- Au2AsP2 (010) (C2/m): r²SCAN electron work function 5.15 eV
- Zr6C2N (110) (P4_2/mnm): r²SCAN electron work function 3.29 eV
- calcium ferrite-type NaTi2O4 (001): r²SCAN electron work function 2.97 eV
- Ca2La2In2N (112) (I4_1/amd): r²SCAN electron work function 2.20 eV